First-principles data

unimolecular rate theory on ωB97M-V//PBE0-D3(BJ) predicts that gaseous CH2CHNH2 (partial pressure 10 Pa in 100 Pa of N₂) (remark: this method missed its lab check on main-group rates; faster routes may be missing) has a log10 of an upper bound on the total one-step unimolecular decomposition rate in s⁻¹ (100 °C) of -35.7, a log10 of an upper bound on the total one-step unimolecular decomposition rate in s⁻¹ (200 °C) of -24.7, a log10 of an upper bound on the total one-step unimolecular decomposition rate in s⁻¹ (300 °C) of -17.5 and a log10 of an upper bound on the total one-step unimolecular decomposition rate in s⁻¹ (400 °C) of -12.5.